| Formula | Space group | Case | Method | Result |
|---|---|---|---|---|
| BaCu2Se2(11-20) surface | #164 | film thickness 6.3 Å | HSE06 | electron affinity (EA) 2.01 eV |
| Ag2Au4Pd5 | #2 | - | HSEsol | computed bandgap energy 0.00 eV |
| AgO8P3 | #12 | Cd(Ag), site fraction 1/4 | PET-OMat-S (machine-learned potential) | ΔE_sub -0.38 eV |
| O9PbTi8 | #160 | large pair separation | PET-MAD-S 1.6 (machine-learned potential) | defect–defect interaction energy (negative if attractive) -0.472 eV |